Calculated properties

| Formula | Space group | Theory | Result |
|---|---|---|---|
| In$_4$As$_3$Se | I-42m | r2SCAN+rVV10 | principal EFG component V$_{zz}$ at the In site 10.4 ×10²¹ V/m²; electric field gradient asymmetry η at the indium nucleus 0.04; In quadrupolar coupling constant C$_Q$ (absolute value) 194 MHz; In NQR frequency ν$_{NQR}$ (highest line) 32.4 MHz |
| chromium(III) vanadate | Imma | r2SCAN+U | principal EFG component V$_{zz}$ at the Cr site 2.92 ×10²¹ V/m²; electric field gradient asymmetry η at the chromium nucleus 0.53; Cr quadrupolar coupling constant C$_Q$ (absolute value) 10.6 MHz; Cr NQR frequency ν$_{NQR}$ (highest line) 5.53 MHz; principal EFG component V$_{zz}$ at the V site -8.88 ×10²¹ V/m²; electric field gradient asymmetry η at the vanadium nucleus 0.32 |
| tetragonal dichromium boride | - | r²SCAN | principal EFG component V$_{zz}$ at the Cr site 1.59 ×10²¹ V/m²; electric field gradient asymmetry η at the chromium nucleus 0.12; Cr quadrupolar coupling constant C$_Q$ (absolute value) 5.77 MHz; Cr NQR frequency ν$_{NQR}$ (highest line) 2.89 MHz; principal EFG component V$_{zz}$ at the B site 1.12 ×10²¹ V/m²; electric field gradient asymmetry η at the boron nucleus 0.00 |
| Pd4Zn3In2 | C2/m | r²SCAN | principal EFG component V$_{zz}$ at the In site 6.63 ×10²¹ V/m²; electric field gradient asymmetry η at the indium nucleus 0.47; In quadrupolar coupling constant C$_Q$ (absolute value) 124 MHz; In NQR frequency ν$_{NQR}$ (highest line) 20.3 MHz |
| intermetallic NbRhPdPt | I-4m2 | r²SCAN | principal EFG component V$_{zz}$ at the Nb site -4.56 ×10²¹ V/m²; electric field gradient asymmetry η at the niobium nucleus 0.00; Nb quadrupolar coupling constant C$_Q$ (absolute value) 35.3 MHz; Nb NQR frequency ν$_{NQR}$ (highest line) 5.88 MHz; principal EFG component V$_{zz}$ at the Rh site 2.20 ×10²¹ V/m²; electric field gradient asymmetry η at the rhodium nucleus 0.00 |
| KSn5Br11 | C2/m | r2SCAN+rVV10 | principal EFG component V$_{zz}$ at the K site 1.48 ×10²¹ V/m²; electric field gradient asymmetry η at the potassium nucleus 0.70; K quadrupolar coupling constant C$_Q$ (absolute value) 2.16 MHz; K NQR frequency ν$_{NQR}$ (highest line) 1.16 MHz |
| La$_4$NS$_3$ | Cmmm | r²SCAN | principal EFG component V$_{zz}$ at the N site 0.23 ×10²¹ V/m²; electric field gradient asymmetry η at the nitrogen nucleus 0.44; N quadrupolar coupling constant C$_Q$ (absolute value) 0.113 MHz; N NQR frequency ν$_{NQR}$ (highest line) 0.097 MHz |
| Cs3Fe2S4 | Pnma | r2SCAN+rVV10 | principal EFG component V$_{zz}$ at the Fe site 8.46 ×10²¹ V/m²; electric field gradient asymmetry η at the iron nucleus 0.16 |
| francium silver arsenide Fr$_3$Ag$_3$As$_2$ | R-3m | r2SCAN+rVV10 | principal EFG component V$_{zz}$ at the Ag site -20.9 ×10²¹ V/m²; electric field gradient asymmetry η at the silver nucleus 0.13; principal EFG component V$_{zz}$ at the As site 2.86 ×10²¹ V/m²; electric field gradient asymmetry η at the arsenic nucleus 0.00; As quadrupolar coupling constant C$_Q$ (absolute value) 21.5 MHz; As NQR frequency ν$_{NQR}$ (highest line) 10.8 MHz |
| rubidium thulium tin bromide RbTmSnBr$_6$ | P312 | r2SCAN+rVV10 | principal EFG component V$_{zz}$ at the Br site -11.1 ×10²¹ V/m²; electric field gradient asymmetry η at the bromine nucleus 0.54; Br quadrupolar coupling constant C$_Q$ (absolute value) 82.6 MHz; Br NQR frequency ν$_{NQR}$ (highest line) 43.3 MHz |
| C$_8$H$_{11}$FN$_6$O$_7$ | Cc | r2SCAN+rVV10 | principal EFG component V$_{zz}$ at the F site 28.6 ×10²¹ V/m²; electric field gradient asymmetry η at the fluorine nucleus 0.09 |
| NaAg2InF6 | P21/c | r²SCAN | principal EFG component V$_{zz}$ at the In site 1.41 ×10²¹ V/m²; electric field gradient asymmetry η at the indium nucleus 0.86; In quadrupolar coupling constant C$_Q$ (absolute value) 26.3 MHz; In NQR frequency ν$_{NQR}$ (highest line) 4.11 MHz |
| barium bismuth phosphide Ba$_8$BiP$_4$ | F-43m | r2SCAN+rVV10 | principal EFG component V$_{zz}$ at the Bi site 0.00 ×10²¹ V/m²; principal EFG component V$_{zz}$ at the P site -0.87 ×10²¹ V/m²; electric field gradient asymmetry η at the phosphorus nucleus 0.00 |
| Cu$_2$MnV$_3$(PO$_4$)$_6$ | P1 | r2SCAN+U | principal EFG component V$_{zz}$ at the Mn site -6.83 ×10²¹ V/m²; electric field gradient asymmetry η at the manganese nucleus 0.82; Mn quadrupolar coupling constant C$_Q$ (absolute value) 54.5 MHz; Mn NQR frequency ν$_{NQR}$ (highest line) 14.8 MHz |
| La4CSeS2 | P2/m | r2SCAN+rVV10 | principal EFG component V$_{zz}$ at the C site 0.16 ×10²¹ V/m²; electric field gradient asymmetry η at the carbon nucleus 0.94; principal EFG component V$_{zz}$ at the Se site -1.04 ×10²¹ V/m²; electric field gradient asymmetry η at the selenium nucleus 0.18 |
| rubidium americium chloride RbAm$_2$Cl$_8$ | C2/m | r2SCAN+rVV10 | principal EFG component V$_{zz}$ at the Rb site 1.41 ×10²¹ V/m²; electric field gradient asymmetry η at the rubidium nucleus 0.66; Rb quadrupolar coupling constant C$_Q$ (absolute value) 4.56 MHz; Rb NQR frequency ν$_{NQR}$ (highest line) 2.44 MHz |
| Rh$_3$TeBr$_7$ | P3m1 | r2SCAN+rVV10 | principal EFG component V$_{zz}$ at the Rh site -1.77 ×10²¹ V/m²; electric field gradient asymmetry η at the rhodium nucleus 0.25; principal EFG component V$_{zz}$ at the Te site -14.7 ×10²¹ V/m²; electric field gradient asymmetry η at the tellurium nucleus 0.00 |
| potassium magnesium chloride K$_2$Mg$_3$Cl$_8$ | C2/m | r2SCAN+rVV10 | principal EFG component V$_{zz}$ at the K site -1.91 ×10²¹ V/m²; electric field gradient asymmetry η at the potassium nucleus 0.21; K quadrupolar coupling constant C$_Q$ (absolute value) 2.79 MHz; K NQR frequency ν$_{NQR}$ (highest line) 1.40 MHz |
| NaAg2US4 | I-4m2 | r²SCAN | principal EFG component V$_{zz}$ at the Na site 0.35 ×10²¹ V/m²; electric field gradient asymmetry η at the sodium nucleus 0.00; Na quadrupolar coupling constant C$_Q$ (absolute value) 0.880 MHz; Na NQR frequency ν$_{NQR}$ (highest line) 0.440 MHz |
| yttrium vanadium oxide Y$_3$VO$_6$ | R-3 | r2SCAN+U | principal EFG component V$_{zz}$ at the Y site -6.41 ×10²¹ V/m²; electric field gradient asymmetry η at the yttrium nucleus 0.36 |
| manganese indium aluminum fluoride MnInAlF$_6$ | P312 | r2SCAN+U | principal EFG component V$_{zz}$ at the Mn site 3.41 ×10²¹ V/m²; electric field gradient asymmetry η at the manganese nucleus 0.00; Mn quadrupolar coupling constant C$_Q$ (absolute value) 27.2 MHz; Mn NQR frequency ν$_{NQR}$ (highest line) 8.16 MHz; principal EFG component V$_{zz}$ at the In site -2.38 ×10²¹ V/m²; electric field gradient asymmetry η at the indium nucleus 0.00 |
| intermetallic SrYPd$_2$ | P4/mmm | r²SCAN | principal EFG component V$_{zz}$ at the Sr site -3.39 ×10²¹ V/m²; electric field gradient asymmetry η at the strontium nucleus 0.00; Sr quadrupolar coupling constant C$_Q$ (absolute value) 25.0 MHz; Sr NQR frequency ν$_{NQR}$ (highest line) 4.17 MHz; principal EFG component V$_{zz}$ at the Y site 4.21 ×10²¹ V/m²; electric field gradient asymmetry η at the yttrium nucleus 0.00 |
| Ca4RhP | P4/mmm | r²SCAN | principal EFG component V$_{zz}$ at the Ca site -0.71 ×10²¹ V/m²; electric field gradient asymmetry η at the calcium nucleus 0.92; Ca quadrupolar coupling constant C$_Q$ (absolute value) 0.699 MHz; Ca NQR frequency ν$_{NQR}$ (highest line) 0.136 MHz; principal EFG component V$_{zz}$ at the Rh site -0.61 ×10²¹ V/m²; electric field gradient asymmetry η at the rhodium nucleus 0.00 |
| intermetallic Zr$_6$GaBi$_2$ | P-62m | r²SCAN | principal EFG component V$_{zz}$ at the Ga site -6.38 ×10²¹ V/m²; electric field gradient asymmetry η at the gallium nucleus 0.00; Ga quadrupolar coupling constant C$_Q$ (absolute value) 26.4 MHz; Ga NQR frequency ν$_{NQR}$ (highest line) 13.2 MHz; principal EFG component V$_{zz}$ at the Bi site 6.80 ×10²¹ V/m²; electric field gradient asymmetry η at the bismuth nucleus 0.00 |